First-principles data

[PET-OMat-S (machine-learned potential)] Au2 Bi1 Ca4 P1 in P2/m, monoclinic: formation energy from the elements = -0.87 eV per atom
[PBEsol] Al1 Lu1 in Pm-3m, cubic: average volume per atom = 20.8 Å³/atom
[DD-RSH-CAM] Rb2Sc2F4Br3Cl in I4mm, -1.5% biaxial strain in the (001) plane: calculated direct gap Eg,dir = 7.850 eV
[HSE06] Ca2MgSi3 in R-3m: calculated band gap = 0.00 eV